First-principles data

Crystal  Space group  System  expt.  Functional  Remark  Result
Sr2AlTaO6  C2/m  Pb substituting for Al, 1 in 4  -  DFT (PBEsol)  doubtful  total spin magnetic moment of the cell 0.106 Bohr magnetons; maximum local spin moment 0.032 Bohr magnetons
Li3TlTe3  No. 221  tin-for-thallium substitution (SnTl), substitution level 1/8  -  optB88-vdW  doubtful: it includes the strain energy of another functional's geometry  substitutional energy -0.6 eV
Hf2ZrSeS5  -  sheet  -  r2SCAN meta-GGA  -  IP 6.5 eV
Sc2GeSiO7  No. 8  -  -  SevenNet-l3i5 (machine-learned potential)  -  bulk modulus K 147 GPa
Pt3PdSi4  No. 26  gallium-for-platinum substitution (GaPt) (site 1 of 3), Ga doping level: 16.7%  -  DFT (PBEsol)  -  density of states within about 0.4 eV of the Fermi energy 0.317 states/eV per atom
Nb (columbium)  No. 229  (110) face, 18.5 Å slab  Nb (Im-3m): mean surface energy = 2.1 J/m² (high temperature, printed temperature unit doubtful)  EAM (force field)  -  surface energy γ 2.0 J/m2
ordered FePS1.5Se1.5  No. 8  two-dimensional (2D) nanosheet, 2-layer stack  -  rVV10  doubtful  workfunction 5.2 eV
ordered Mo0.25W0.75S2  No. 44  neutral vacant sulfur site (VS) (site 4 of 4), 24-atom host supercell, chemical potentials taken from the elemental phases  -  PET-OMat-S+D3(BJ) (machine-learned potential)  -  formation energy E_f 3.5 eV